Simulation summary

formula; space group; method; remark; result
orthorhombic Ti₅Sn intermetallic; Cmmm; hybrid DFT (HSE06); -; "Voigt–Reuss–Hill shear modulus 68.62 GPa; E_VRH 173.5 GPa; Poisson's ratio ν_H in the Hill approximation 0.265; v_L (polycrystal) 6.186 km/s; speed of sound (shear waves, polycrystal) 3.500 km/s; Debye temperature from elastic wave velocities 444.8 K"
triclinic BaSrCaPbSe₄; P1; PET-MAD-S 1.6+D3(BJ) (machine-learned potential); -; "Voigt–Reuss–Hill shear modulus 29.65 GPa; E_VRH 73.76 GPa; highest zone-center phonon frequency of the computed cell 204.4 1/cm; energy relative to the ordered P2/m structure -8.489 meV per atom; Poisson's ratio ν_H in the Hill approximation 0.244; v_L (polycrystal) 4.017 km/s"
trigonal CaPbSeO₆; P312; SevenNet-l3i5 (machine-learned potential); -; "Voigt–Reuss–Hill shear modulus 38.44 GPa; E_VRH 100.8 GPa; elastic constant C11 194.3 GPa; elastic constant C12 110.2 GPa; elastic constant C13 44.51 GPa; elastic constant C33 96.67 GPa"
orthorhombic Ba₃Pd₂Ag₂ intermetallic; Immm; PET-OMat-S (machine-learned potential); -; "Voigt–Reuss–Hill shear modulus 12.77 GPa; E_VRH 33.49 GPa; Poisson's ratio ν_H in the Hill approximation 0.311; v_L (polycrystal) 2.710 km/s; speed of sound (shear waves, polycrystal) 1.419 km/s; Debye temperature from elastic wave velocities 149.7 K"
rhombohedral Al₆PAs₅; R3; GFN1-xTB (tight binding); -; "Voigt–Reuss–Hill shear modulus 29.75 GPa; E_VRH 77.81 GPa; elastic constant C11 109.8 GPa; elastic constant C12 52.42 GPa; elastic constant C13 36.78 GPa; elastic constant C33 135.9 GPa"
orthorhombic hafnium iridium nickel silicide (HfIrNiSi₂); Cccm; SevenNet-l3i5 (machine-learned potential); -; "Voigt–Reuss–Hill shear modulus 52.83 GPa; E_VRH 145.5 GPa; Poisson's ratio ν_H in the Hill approximation 0.378; v_L (polycrystal) 4.948 km/s; speed of sound (shear waves, polycrystal) 2.195 km/s; Debye temperature from elastic wave velocities 301.0 K"
cubic VRu₇ intermetallic; Fm3̄m; DFT (r2SCAN); -; "Voigt–Reuss–Hill shear modulus 170.9 GPa; E_VRH 434.7 GPa; elastic constant C11 459.1 GPa; elastic constant C12 245.9 GPa; elastic constant C44 234.7 GPa; Poisson's ratio ν_H in the Hill approximation 0.271"
monoclinic MgGeIn₂Sb₂O₈; Cm; SevenNet-0 (machine-learned potential); doubtful: it relaxed to a cell whose proportions differ from the given one's by over 8%; "Voigt–Reuss–Hill shear modulus 16.42 GPa; E_VRH 43.21 GPa; Poisson's ratio ν_H in the Hill approximation 0.316; v_L (polycrystal) 3.478 km/s; speed of sound (shear waves, polycrystal) 1.803 km/s; Debye temperature from elastic wave velocities 236.5 K"
tetragonal TiMo₂Al₂ intermetallic; P4/mbm; PET-OMat-S (machine-learned potential); -; "Voigt–Reuss–Hill shear modulus 87.47 GPa; E_VRH 222.2 GPa; elastic constant C11 247.7 GPa; elastic constant C12 110.3 GPa; elastic constant C13 116.7 GPa; elastic constant C33 270.0 GPa"
tetragonal Al₅P₂AsSb₂; I4̄m2; DFT (r2SCAN); -; "Voigt–Reuss–Hill shear modulus 40.97 GPa; E_VRH 103.2 GPa; elastic constant C11 135.5 GPa; elastic constant C12 28.22 GPa; elastic constant C13 52.69 GPa"
tetragonal YPdAl₅ intermetallic; P4/mmm; PET-OMat-S (machine-learned potential); -; "Voigt–Reuss–Hill shear modulus 55.39 GPa; E_VRH 136.8 GPa; elastic constant C11 174.3 GPa; elastic constant C12 22.42 GPa; elastic constant C13 55.38 GPa; elastic constant C33 161.5 GPa"
orthorhombic TiWCo₅NiAl₄; Pmmm; MACE-MPA-0 (machine-learned potential); -; "Voigt–Reuss–Hill shear modulus 69.41 GPa; E_VRH 186.5 GPa; Poisson's ratio ν_H in the Hill approximation 0.344; v_L (polycrystal) 6.101 km/s; speed of sound (shear waves, polycrystal) 2.977 km/s; Debye temperature from elastic wave velocities 432.0 K"